{"formula": "the gas-phase reaction TiCp(NMe2)3 + HF → TiF(NMe2)3 + CpH", "xc": "PBE0-D3(BJ)", "imaginary frequency of the transition state (absolute value) [cm^-1]": 800, "TS F-H bond distance (cleaving bond) [Å]": 1.169, "TS Ti-C bond distance (cleaving bond) [Å]": 3.548, "C-H distance of the forming bond at the TS [Å]": 1.394, "Ti-F distance of the forming bond at the TS [Å]": 2.041}
{"formula": "H adatom on Rh(111) precovered with 5.7 CO per nm²", "case": "surface cell area 1.57 nm²", "xc": "r2SCAN+rVV10//rev-vdW-DF2", "remark": "the same calculation in rev-vdW-DF2 missed its lab check on clean surfaces; the slab's lower magnetic state isn't used; the clean surface's cell may differ in width", "shift in adsorption energy vs. the clean surface (positive if weaker) [eV]": -0.05}
{"formula": "a 3-atom Au cluster on Ir(111)", "case": "lowest form found, unreacted with the surface", "xc": "RPBE", "remark": "the same calculation in r2SCAN+rVV10 missed its lab check", "binding energy per atom relative to isolated adatoms (positive = bound) [eV]": 0.05, "energy to remove one atom from the cluster as an isolated adatom [eV]": 0.12, "energy per atom relative to the bulk metal [eV]": -0.01, "binding energy per atom relative to free atoms (positive = bound) [eV]": 2.47}
{"formula": "amorphous Al₂O₃ surface bearing 7.2 OH groups per nm²", "case": "reaction C10H23OSi* + H* → C10H24OSi at a full inhibitor layer of (dimethylamino)dimethyl(octyl)silane (bound by SiMe2(nOct)(NMe2) + H* → SiC10H23* + C2H7N; 2.7 per nm²), 1.11 nm² supercell", "xc": "optB88-vdW//r2SCAN+rVV10", "remark": "r2SCAN+rVV10 missed its lab check on layers' densities and losses; crowded by its periodic images; one patch of a glass that a learned potential made; the slab has a lower form", "reaction barrier [eV]": 0.34}
{"formula": "the reaction Mo(Cp)* + O* → Mo* + cyclo[CH(O)CHCHCHCH]* on Mo(321)", "xc": "RPBE//rev-vdW-DF2", "remark": "this method puts whole depositions too far uphill", "reaction energy with each species adsorbed separately [eV]": 1.40}
{"formula": "adsorbed Sb atom (Sb_ad) on free-standing monolayer 1T-ZrSe₂", "xc": "DFT-HSE06", "remark": "such sites, shapes and spins missed their lab check", "vertical distance of Sb above the outermost atomic plane, charge +1 [Å]": 1.59, "QB(Sb) at q = +1 [e]": 0.58, "spin magnetic moment per supercell, charge state 0 [μ_B]": 1, "dNN(Sb–Se), q = 0 [Å]": 2.55, "vertical distance of Sb above the outermost atomic plane, charge 0 [Å]": 1.74, "QB(Sb) at q = 0 [e]": 0.30}
{"formula": "B3 AlP", "case": "interstitial C atom (Cᵢ)", "xc": "DD-RSH-CAM", "remark": "a lower state may be missing; a charge may not be stable; this method missed its lab check", "(−/2−) defect level above the top of the valence band [eV]": 2.29, "(−/2−) defect level below the bottom of the conduction band [eV]": 0.20}
{"formula": "TiSi2", "sg": "Fddd", "case": "neutral Si vacancy, removed Si referred to the pure element", "xc": "RPBE on rescaled r2SCAN geometries", "remark": "not checked against measurements", "E_form [eV]": 2.37}
{"formula": "the gas-phase ion-pair formation e⁻ + IrBr(CO)2 → Ir(CO)2⁺ + Br⁻ + e⁻", "xc": "r2SCAN-D4//ωB97X-D3(BJ)", "remark": "not checked against measurements; a ground state's spin is unsure", "thermochemical threshold at 0 K [eV]": 8.85}
{"formula": "Al₃Li", "sg": "Pm3̄m", "case": "Al_Li antisite paired with an Li interstitial, most stable configuration found", "xc": "DFT-r2SCAN", "relaxation volume in a 108-site supercell [Å3]": 16.4, "net atomic charge of antisite Al from Bader analysis [e]": 0.14, "Bader charge of the Li interstitial [e]": 0.79}
{"formula": "periclase (MgO)", "case": "N-H pair (N_{O}–Hᵢ), lowest-energy configuration for each charge state", "xc": "DFT-HSE06", "remark": "the pair may not be bound; not checked against measurements", "relaxation volume in charge state -2 with the Fermi level at the valence band maximum [Å3]": 17.6, "relaxation volume (charge state -2, electron reservoir at the CBM) [Å3]": -3.0, "lowest (most negative or least positive) strain derivative of the formation energy among defect orientations, (001) biaxial tension, charge state -2, Fermi level at the valence band maximum [meV/%]": -275, "max. slope of formation energy vs. (001) biaxial tensile strain across orientational variants of the defect, q = -2, EF = VBM [meV/%]": -238, "strain derivative of the defect formation energy for uniaxial stress along [110] (tensile strain positive), charge state -2, EF at the VBM, minimum over defect orientations [meV/%]": -139, "max. dE_f/dε over orientations (uniaxial stress ∥ [110], tensile ε > 0, q = -2, EF = E_VBM) [meV/%]": -108}
{"formula": "bixbyite In₂O₃", "sg": "Ia3̄", "case": "interstitial Ru atom (Ruᵢ), atoms exchanged with reservoirs of the pure elements", "xc": "DFT-HSE06", "remark": "a lower state may be missing; an unsure finite-size correction; a hybrid suits this metal reservoir poorly; not checked against measurements", "E_form at the VBM (q = +5) [eV]": -3.94}
{"formula": "missing O atom near the SiO₂-on-Si₃N₄ interface", "case": "2-coordinated site (all Si) in amorphous Si₃N₄, 0.4 Å away from interface 2", "xc": "TASK", "remark": "one site in one model; the glass itself may hold the carrier; the same calculation in HSE06 missed its lab check", "Fermi level above the amorphous Si₃N₄ VBM at which charge states +2 and 0 have equal formation energy [eV]": 0.00}
{"formula": "reaction AlI₂* + CoCl₂* → AlClI₂* + CoCl* on the Al/Co-terminated CoAl(110) surface", "xc": "harmonic transition-state theory on optB88-vdW//rev-vdW-DF2", "remark": "the same calculation in rev-vdW-DF2 missed its lab check on barriers; an adsorbate has partly split; the program warned about an electronic state; close to its periodic image, so may depend on the cell's size; only an estimate, as no saddle converged; further bonds break past the saddle", "log10 of the backward rate constant in site⁻¹ s⁻¹ at 300 °C and unit coverages": 6.3}
{"formula": "I-terminated Si(100)-(2×1), one I per dimer atom", "case": "etch step (*Si)2(*SiI)SiI + HI(g) → (*Si)2SiI2 + *SiHI (HI breaking the Si-Si dimer bond), 1.18 nm² surface cell", "xc": "HSE06-D3(BJ)//r2SCAN+rVV10 with a ωB97M-V cluster correction", "remark": "r2SCAN+rVV10 missed its lab check on barriers; a lower path may exist; includes the strain of a crowded layer", "ΔE‡ relative to the adsorbed state [eV]": 2.64, "transition-state energy vs. reactants at infinite separation [eV]": 2.40, "largest cumulative energy rise between any state and a later one on the reaction pathway [eV]": 2.64}
{"formula": "gaseous GeF(NH2)3", "case": "name: triaminofluorogermane", "xc": "PBE0-D3(BJ)//ωB97X-D3(BJ)", "remark": "not checked against measurements; the ion is at best metastable", "EA_adiab [eV]": -0.43, "negative-ion vertical detachment energy [eV]": 1.68}
{"formula": "gas-phase dissociative electron attachment e⁻ + BCl2(OEt) → BCl2 + OEt⁻", "xc": "CCSD(T)//ωB97X-D3(BJ)", "remark": "not checked against measurements", "thermochemical threshold at 0 K [eV]": 4.21}
{"formula": "AlN (101̄0) face with all top aluminum sites singly occupied by NH₂ and all top nitrogen sites singly occupied by hydrogen", "case": "Al atom (in CH3AlCl; bonded to C and Cl, and to 2 N of the surface) of the adsorbed product of the step N-H* + AlMe2Cl → N-AlMeCl* + CH4, adsorbate coverage of 1.08 per nm²", "xc": "PBEsol ΔSCF on r2SCAN+rVV10 geometries", "remark": "its lab check passed, but had no case like this; the product may have lower forms", "Al 2p3/2 CLS relative to the substrate component [eV]": 0.60}
{"formula": "interstitial O in a stack with an a-ZrO₂ dielectric, TiN(001) top and bottom electrodes and 5.2 extra O per nm²", "case": "in the electrode, 2.3 Å from interface 1, 8.6×10¹³ cm⁻²", "xc": "LAK", "remark": "one site in one model; the defect moves or rebonds away from this site; includes a wider rearrangement of the stack; another form of the defect shifts it differently; only its sign was checked against measurements", "shift in electron barrier height (positive if the EWF increases) [eV]": -0.09}
{"formula": "free-standing (001) slab of polar orthorhombic (Pca21) ZrO₂ with 3 cation layers", "case": "polar along c, added OH⁻/H⁺ ion pairs at 1 per 27 Å² cell, anion on the positive face and cation on the negative", "xc": "LDA on r2SCAN+rVV10 geometries", "remark": "not checked against measurements; sensitive to the arrangement of H", "E_vac(P+ face) − E_vac(P− face) [eV]": -0.18}
{"formula": "wurtzite Al₀.₆₇Sc₀.₃₃N alloyed with Mg at 8.33% of the metal sites and O at 8.33% of the non-metal sites", "case": "fully relaxed, single Al₂₈Sc₁₆Mg₄N₄₄O₄ SQS, single domain", "xc": "r2SCAN+rVV10", "remark": "not checked against measurements", "elastic stiffness constant C11 [GPa]": 294, "elastic stiffness constant C12 [GPa]": 151, "elastic stiffness constant C13 [GPa]": 132, "elastic stiffness constant C33 [GPa]": 179, "elastic stiffness constant C44 [GPa]": 103}
{"formula": "indium zinc oxide (amorphous, 5 In per 1 Zn)", "case": "O atom (bonded to 3 In; 3.05 Å from the defect) at an O vacancy holding two H (charge +2; as one H on metal and a hydroxyl; the missing O was bonded to 3 In; nearest metals In at 2.1 Å, In at 2.1 Å, In at 2.3 Å, In at 3.4 Å and In at 3.6 Å)", "xc": "LAK on r2SCAN geometries", "remark": "such values missed their lab check; a learned potential made the glass; includes a lasting rearrangement of the glass", "¹⁷O NMR quadrupolar coupling parameter C_Q [MHz]": 4.72}
{"formula": "gaseous SrS⁺", "case": "doublet, cation of: strontium monosulfide", "xc": "ωB97X-D3(BJ)", "zero point energy (ZPE) [eV]": 0.023, "vibrational frequency (harmonic) [cm^-1]": 366}
{"formula": "amorphous SiO₂ with 4.1 OH groups per square nanometer", "case": "reaction O-SiCl3* + H2O → O-SiCl2(OH)* + HCl (co-reactant's ligand exchange; following O-H* + SiCl4 → O-SiCl3* + HCl; the grafted Si is bonded to one O of the surface), 1.45 nm² surface cell", "xc": "HSE06-D3(BJ)//r2SCAN+rVV10", "remark": "not checked against measurements; one patch of a glass that a learned potential made", "ΔE_ads before reaction (negative if bound) [eV]": -0.52, "net reaction energy including product desorption, from separated reactants to separated products [eV]": 0.02, "energy change from the separated reactants to the separated products, at the energetically preferred site found [eV]": -0.20, "energy of reaction from isolated reactants to adsorbed products, before any product desorbs [eV]": -0.35, "desorption energy E_des (gaseous product) [eV]": 0.38}